PBEsol (partly with r²SCAN force constants) + T-matrix and Boltzmann transport run on bixbyite indium oxide in Ia-3, iron on the indium site (FeIn), S6-symmetric In site, charge +2, 3 unpaired electrons, no free-carrier scattering, 1e20 defects/cm³ (remark: the same calculation in r2SCAN missed its lab check on dopants that give free carriers; leaves out scattering by the defect's spin or reorientation; the change in the bonds probably reaches beyond the atoms calculated) finished: average mass-only phonon-defect scattering rate at 0.5 THz = 0.0044 ns⁻¹, average mass-only phonon-defect scattering rate at 1 THz = 0.069 ns⁻¹, average mass-only phonon-defect scattering rate at 1.5 THz = 0.35 ns⁻¹, average mass-only phonon-defect scattering rate at 2 THz = 1.2 ns⁻¹, average mass-only phonon-defect scattering rate at 3 THz = 11 ns⁻¹, average mass-only phonon-defect scattering rate at 4 THz = 24 ns⁻¹
r²SCAN + harmonic transition-state theory run on W (tungsten) in Im-3m, diffusion of interstitial iodine (remark: not checked against measurements; the small cell strains the interstitial, raising its energy; the small cell strains the saddle, raising its energy; most of the impurity would be trapped at vacancies, so a measured diffusivity would be lower) finished: log10 diffusivity (m²/s, T = 100 °C) = -13.0, log10 diffusivity (m²/s, T = 400 °C) = -10.5, log10 diffusivity (m²/s, T = 800 °C) = -9.4, Arrhenius activation energy Ea of diffusion at 400 °C = 0.42 eV, log10 of the diffusion pre-exponential factor D0 (m²/s) at 400 °C = -7.4
RPBE//rev-vdW-DF2 run on MoOBr3 on Mo(110) with 8.9 preadsorbed C atoms per nm², surface cell area 1.12 nm² (remark: the same calculation in rev-vdW-DF2 missed its lab check on clean surfaces; the surface itself rearranges; an adsorbed state may be short-lived; the layer has a lower arrangement that the search missed; may include a further rebuilding of the surface) finished: E_ads (negative if bound) = -3.37 eV, ΔΔE_ads vs. clean surface (positive = weaker binding) = 0.32 eV
rev-vdW-DF2 run on SiI2OCH3* → CH3O* + SiI2* on Si-terminated TaSi2(10-12) (remark: this method missed its lab check) finished: activation barrier relative to the adsorbed reactant = 0.28 eV
r²SCAN ΔSCF on r²SCAN+rVV10 geometries run on bare RuAl(110) surface, surface Ru atom (bonded to H, 6 Al and 4 Ru, and to C of the adsorbate; 0.1 Å above the adsorbate-free surface's top heavy atom) beside reacted HCOOH (split into CHO2 (on Al and Ru) and H (on Ru)), θ = 1.00 nm⁻² (remark: its lab check passed, but had no case like this; other products may be lower) finished: XPS chemical shift of Ru 3d5/2 from the substrate component = 0.51 eV, initial-state contribution to the Ru 3d5/2 core-level shift relative to the substrate peak = 0.45 eV, final-state contribution to the Ru 3d5/2 core-level shift relative to the substrate peak = 0.06 eV
CCSD(T)//ωB97X-D3(BJ) run on ionizing collision of an electron with a free WF2Cl2 molecule producing WF2Cl + Cl⁺ + 2e (remark: not checked against measurements) finished: thermodynamic threshold (T = 0 K) = 16.52 eV
scalar-relativistic Hartree-Fock run on pair of neutral Al and Zr atoms in vacuum, lowest state found, referenced to the free atoms (remark: not checked against measurements) finished: potential energy of interaction with the atoms 0.5 Å apart = 1058.6 eV, potential energy of interaction with the atoms 0.6 Å apart = 591.3 eV, potential energy of interaction with the atoms 0.7 Å apart = 357.8 eV, potential energy of interaction with the atoms 0.8 Å apart = 233.9 eV, potential energy of interaction with the atoms 0.9 Å apart = 159.7 eV, potential energy of interaction with the atoms 1 Å apart = 109.1 eV
HSE06-D3(BJ)//r²SCAN+rVV10 run on hydroxylated monoclinic HfO2(001), with 7.6 bridging OH per nm², reaction O-H* + AlMe3 → O-AlMe2* + CH4 (first ligand exchange), 1.06 nm² supercell (remark: not checked against measurements) finished: ΔE_ads of the pre-reaction complex (negative when bound) = -1.90 eV, reaction energy from separated reactants to separated products = -2.43 eV, overall reaction energy at the most favourable site found (isolated reactants → isolated products) = -3.31 eV, E(adsorbed products before desorption) − E(separated reactants) = -2.72 eV, gaseous product desorption energy = 0.29 eV
DD-PBE0 on HSE06 geometries run on C (carbon) in Fd-3m, substitutional chlorine (ClC), 0 charge state, S = 3/2, near-C2v symmetry (remark: the ground state is unsure) finished: sum of C atomic spin populations = 2.43 electrons, sum of Cl atomic spin populations = 0.57 electrons
transition-state theory on CCSD(T)//PBE0-D3(BJ) run on the gas-phase reaction Ge(OEt)4 + H2O → Ge(OH)(OEt)3 + EtOH (remark: not checked against measurements; the barrier from the reactants' complex may be much higher) finished: log10(k′/s⁻¹), with k′ the pseudo-first-order rate constant at 100 Pa co-reactant and 200 °C = -5.0, log10(k′/s⁻¹), with k′ the pseudo-first-order rate constant at 100 Pa co-reactant and 300 °C = -3.8, log10(k′/s⁻¹), with k′ the pseudo-first-order rate constant at 100 Pa co-reactant and 400 °C = -2.9
HISS run on missing oxygen atom near the interface of o-Hf0.5Zr0.5O2(100) on a-Al2O3, interface 1, depth 0.0 Å into a-Al2O3, CN(Al) = 2, CN(Hf) = 1, CN(Zr) = 1 (remark: one site in one model; the glass itself may hold the carrier; the same calculation in HSE06 missed its lab check) finished: ε(0/-1) − E_VBM (orthorhombic Hf0.5Zr0.5O2) = 6.00 eV
HSE06 run on GaAs (gallium arsenide), barium on the gallium site (BaGa), defect charge -1, Ba relaxes away from the ideal site (remark: its small supercell probably lowers the symmetry; from a small supercell, whose images affect the defect strongly) finished: d(Ba–As) for the 3 closest As neighboring Ba or its starting site = 2.98 Å, distance r(Ba–As) to the 4th nearest As (counting atoms neighbouring Ba or its site before relaxation) = 3.01 Å
transition-state theory on rev-vdW-DF2//r²SCAN+rVV10 run on β-Si3N4(0001) with surface group densities of 6.0 nm⁻² (OH) and 6.0 nm⁻² (NH), HfCl4 adsorbed on a full inhibitor layer of bis(dimethylamino)dimethylsilane (bound by SiMe2(NMe2)2 + H* → SiC4H12N* + C2H7N; 2.0 per nm²), less one molecule per cell,, 1.50 nm² supercell (remark: not checked against measurements; the slab has a lower form; with estimated vibrations) finished: Ea(molecular desorption, 250 °C) in the Arrhenius rate law = 1.42 eV, log10 of the molecular desorption rate constant in s⁻¹ at 150 °C = 1.1, log10 of the molecular desorption rate constant in s⁻¹ at 250 °C = 4.3, log10 of the molecular desorption rate constant in s⁻¹ at 350 °C = 6.5
rev-vdW-DF2 run on adsorbate-free Cu(111) surface, ordered monolayer of the alcohol C12H26O (R-OH → RO* + ½ H2, R = dodecyl), 3.64 molecules/nm², 1 per cell (remark: not checked against measurements) finished: per-molecule reaction energy ΔEr (from the uncoated surface and gaseous reactant, ΔEr < 0 favorable) = -1.18 eV, monolayer formation energy per unit area from the uncoated surface and the gas (negative if favourable) = -4.3 eV/nm², substrate workfunction (WF) before SAM deposition = 5.07 eV
r²SCAN+rVV10 run on isolated TiO2(001) slab of 6 cation layers cleaved from bulk anatase (I41/amd), double-sided adsorption, 1 NH3 per side per (2×2) cell of 57 Å² (remark: not checked against measurements) finished: mean cation Bader charge QB in cation layer 1 from the surface, averaged over the upper and lower faces = 2.26 e, mean cation Bader charge QB in cation layer 2 from the surface, averaged over the upper and lower faces = 2.36 e, mean cation Bader charge QB in cation layer 3 from the surface, averaged over the upper and lower faces = 2.36 e
detailed balance with unit sticking on rev-vdW-DF2 run on Si2H6 adsorbed on the (010) surface of ScSi with mixed Sc/Si termination (lattice parameters c < a < b) (remark: this method missed its lab check on binding energies) finished: log10(k_des/s⁻¹) at 200 °C = -2.3, log10(k_des/s⁻¹) at 300 °C = 1.1, log10(k_des/s⁻¹) at 400 °C = 3.5